Simulation summary

transition-state theory on optB88-vdW//r2SCAN+rVV10 run on bare Mo(110), MoCl5 adsorbed on a full inhibitor layer of 3-hexyne (bound by hexyne → C6H9* + ½ H2; 3.3 per nm²), 1.54 nm² cell (remark: not checked against measurements; each molecule is taken to wait as the bound ion; the adsorbed precursor is ionized, so this holds only at about one per cell; with estimated vibrations) finished: activation energy for molecular desorption from the Arrhenius equation at 400 °C = 1.38 eV, decadic logarithm of the molecular desorption rate constant in s⁻¹ at 250 °C = 3.5, decadic logarithm of the molecular desorption rate constant in s⁻¹ at 400 °C = 6.5, decadic logarithm of the molecular desorption rate constant in s⁻¹ at 550 °C = 8.4
r2SCAN with semicore states run on amorphous indium gallium oxide with an atomic In:Ga ratio of 1:1, In atom (bonded to 5 O at 2.03 to 2.31 Å), defect-free, melt-quenched sample 4 (remark: such values missed their lab check, which had only other elements; a learned potential made the glass) finished: C_Q(¹¹⁵In) = -392 MHz